the gas-phase dissociative ionization e⁻ + Co(SiCl3)(CO)3 → Co(CO)3 + SiCl3⁺ + 2 e⁻ / B2GP-PLYP-D3(BJ)//ωB97X-D3(BJ) (remark: not checked against measurements; the double hybrid and the other functionals disagree; spin-contaminated) / 0 K thermochemical limit for the reaction 11.77 eV
the gas-phase dissociative ionization e⁻ + Rh(O2CH)3 → Rh(O2CH)2 + O2CH⁺ (rearranged) + 2 e⁻ / ωB97M-V//ωB97X-D3(BJ) (remark: not checked against measurements) / 0 K thermochemical limit for the reaction 10.39 eV
gas-phase dissociative electron attachment e⁻ + V(NEtMe)2 → V(NEtMe) + NEtMe⁻ / B2GP-PLYP-D3(BJ)//ωB97X-D3(BJ) (remark: not checked against measurements) / 0 K thermochemical limit for the reaction 2.76 eV
capture of a free electron by vapor-phase Zr(SiCl3)Cl3 with dissociation to ZrCl3⁻ + SiCl3 / ωB97M-V//ωB97X-D3(BJ) (remark: not checked against measurements; a ground state's spin is unsure) / 0 K thermochemical limit for the reaction 1.03 eV
gas-phase negative ion formation via e⁻ + RhOF → RhO⁻ + F / ωB97M-V//ωB97X-D3(BJ) (remark: not checked against measurements; unsure, as CCSD(T) disagrees) / 0 K thermochemical limit for the reaction 2.92 eV
gas-phase dissociative ionization e⁻ + Y(OMe) → Y⁺ + OCH3 + 2 e⁻ / B2GP-PLYP-D3(BJ)//ωB97X-D3(BJ) (remark: not checked against measurements; a ground state's spin is unsure) / 0 K thermochemical limit for the reaction 11.39 eV
gas-phase ion-pair formation e⁻ + SiH2(NMe2)2 → SiH2(NMe2)⁺ + NMe2⁻ + e⁻ / B2GP-PLYP-D3(BJ)//ωB97X-D3(BJ) (remark: not checked against measurements) / 0 K thermochemical limit for the reaction 9.66 eV
the gas-phase ion-pair formation e⁻ + GaH(OMe) → Ga(OMe)⁺ + H⁻ + e⁻ / r²SCAN-D4//ωB97X-D3(BJ) (remark: not checked against measurements) / 0 K thermochemical limit for the reaction 9.47 eV
the gas-phase dissociative ionization e⁻ + SiH3(Me-amd) → SiH2(Me-amd) + H⁺ + 2 e⁻, Me-amd: N,N'-dimethylacetamidinato / ωB97M-V//ωB97X-D3(BJ) (remark: not checked against measurements) / 0 K thermochemical limit for the reaction 17.36 eV
the gas-phase dissociative electron attachment e⁻ + GeH2Me2 → GeHMe2⁻ + H / PBE0-D3(BJ)//ωB97X-D3(BJ) (remark: not checked against measurements) / 0 K thermochemical limit for the reaction 2.31 eV
electron-impact ion-pair formation from gas-phase XeF2 giving XeF⁺ and F⁻ / B2GP-PLYP-D3(BJ)//ωB97X-D3(BJ) (remark: not checked against measurements) / 0 K thermochemical limit for the reaction 9.43 eV
gas-phase dissociative electron attachment e⁻ + ZnMe(O2CH) → ZnMe⁻ + O2CH / r²SCAN-D4//ωB97X-D3(BJ) (remark: not checked against measurements) / 0 K thermochemical limit for the reaction 3.59 eV
the gas-phase dissociative electron attachment e⁻ + NbMe3 → NbMe2 + CH3⁻ / r²SCAN-D4//ωB97X-D3(BJ) (remark: not checked against measurements) / 0 K thermochemical limit for the reaction 2.76 eV
the gas-phase ion-pair formation e⁻ + GaF2I → GaFI⁺ + F⁻ + e⁻ / r²SCAN-D4//ωB97X-D3(BJ) (remark: not checked against measurements) / 0 K thermochemical limit for the reaction 9.97 eV
gas-phase dissociative ionization e⁻ + AlMe(NMe2)2 → Al(NMe2)2 + CH3⁺ + 2 e⁻ / PBE0-D3(BJ)//ωB97X-D3(BJ) (remark: not checked against measurements) / 0 K thermochemical limit for the reaction 13.45 eV
capture of a free electron by vapor-phase Pd(PF3)3 with dissociation to Pd(PF3)2⁻ + PF3 / B2GP-PLYP-D3(BJ)//ωB97X-D3(BJ) (remark: not checked against measurements) / 0 K thermochemical limit for the reaction 0.32 eV
gas-phase negative ion formation via e⁻ + ScFCl2 → ScCl2 + F⁻ / ωB97M-V//ωB97X-D3(BJ) (remark: not checked against measurements; unsure, as CCSD(T) disagrees) / 0 K thermochemical limit for the reaction 3.34 eV
gas-phase dissociative electron attachment e⁻ + SiCpMe2 → SiMe2 + Cp⁻ / CCSD(T)//ωB97X-D3(BJ) (remark: not checked against measurements) / 0 K thermochemical limit for the reaction 0.21 eV
gas-phase negative ion formation via e⁻ + RuH2Cl2 → RuHCl2⁻ + H / ωB97M-V//ωB97X-D3(BJ) (remark: not checked against measurements) / 0 K thermochemical limit for the reaction -0.33 eV
dissociative ionization of gas-phase CoCl(NH2) by electron impact to give Co(NH2)⁺ + Cl + 2e⁻ / PBE0-D3(BJ)//ωB97X-D3(BJ) (remark: not checked against measurements) / 0 K thermochemical limit for the reaction 11.73 eV
capture of a free electron by vapor-phase Si2H5(NiPr2) with dissociation to NiPr2⁻ + Si2H5, parent molecule: (diisopropylamino)disilane / CCSD(T)//ωB97X-D3(BJ) (remark: not checked against measurements) / 0 K thermochemical limit for the reaction 2.83 eV
electron-impact ion-pair formation from gas-phase InCl(AsH3) giving In(AsH3)⁺ and Cl⁻ / ωB97M-V//ωB97X-D3(BJ) (remark: not checked against measurements) / 0 K thermochemical limit for the reaction 6.18 eV
gas-phase negative ion formation via e⁻ + RuFCl3 → RuFCl2 + Cl⁻ / CCSD(T)//ωB97X-D3(BJ) (remark: not checked against measurements; some of this molecule's thresholds have a large triples correction; a ground state's spin is unsure) / 0 K thermochemical limit for the reaction -1.27 eV
electron-impact ion-pair formation from gas-phase TaCl2Br2 giving TaCl2Br⁺ and Br⁻ / r²SCAN-D4//ωB97X-D3(BJ) (remark: not checked against measurements) / 0 K thermochemical limit for the reaction 7.88 eV
gas-phase dissociative electron attachment e⁻ + Ta(NtBu)(NMe2) → Ta(NtBu)⁻ + NMe2 / ωB97M-V//ωB97X-D3(BJ) (remark: not checked against measurements) / 0 K thermochemical limit for the reaction 3.25 eV
capture of a free electron by vapor-phase CrO2(OH) with dissociation to CrO2⁻ + OH / ωB97M-V//ωB97X-D3(BJ) (remark: not checked against measurements; unsure, as CCSD(T) disagrees; the double hybrid and the other functionals disagree) / 0 K thermochemical limit for the reaction 1.35 eV
electron-impact ion-pair formation from gas-phase IF6 giving IF5⁺ and F⁻ / ωB97M-V//ωB97X-D3(BJ) (remark: not checked against measurements) / 0 K thermochemical limit for the reaction 10.32 eV
dissociative electron ionisation of an isolated Ge(OH)4 molecule into Ge(OH)3⁺, neutral OH and 2 outgoing electrons / r²SCAN-D4//ωB97X-D3(BJ) (remark: not checked against measurements) / 0 K thermochemical limit for the reaction 12.04 eV
dissociative electron ionisation of an isolated B(SH)3 molecule into B(SH)2⁺, neutral SH and 2 outgoing electrons / ωB97M-V//ωB97X-D3(BJ) (remark: not checked against measurements) / 0 K thermochemical limit for the reaction 11.16 eV
gas-phase dissociative electron attachment e⁻ + SnH2(OMe) → SnH2⁻ + OCH3 / PBE0-D3(BJ)//ωB97X-D3(BJ) (remark: not checked against measurements) / 0 K thermochemical limit for the reaction 0.86 eV
the gas-phase dissociative ionization e⁻ + Ru(iPrCp) → Ru + iPrCp⁺ (rearranged) + 2 e⁻ / B2GP-PLYP-D3(BJ)//ωB97X-D3(BJ) (remark: not checked against measurements; an atom's spin-orbit lowering may be too small) / 0 K thermochemical limit for the reaction 10.47 eV
gas-phase dissociative ionization e⁻ + BHEt2 → BEt2⁺ + H + 2 e⁻ / ωB97M-V//ωB97X-D3(BJ) (remark: not checked against measurements) / 0 K thermochemical limit for the reaction 10.19 eV